{"compound": "reaction Co(acac)2* → Co(acac)* + acac* on Si-terminated CoSi2(111) precovered with 2.7 N(CH3)2 per nm²", "system": "1.49 nm² cell, acac: acetylacetonate", "method": "r2SCAN+rVV10//rev-vdW-DF2", "remark": "the same calculation in rev-vdW-DF2 missed its lab check on clean surfaces' barriers; may be bound too weakly, as this method favours another spin; the top lies below the separated reactants or products", "activation barrier relative to the adsorbed reactant [eV]": -0.17, "apparent activation barrier, referenced to the gas-phase reactant [eV]": -1.52, "ΔΔE_TS (covered − clean, each vs. gas phase) [eV]": 0.11}